Simulation summary

Tl4CuAg3S4 (space group I-42m, tetragonal) by hybrid DFT (HSE06) (remark: doubtful: it includes the strain energy of another functional's geometry) -> energy of mixing from TlCuS and TlAgS in the P4/nmm structure 15.14 meV/atom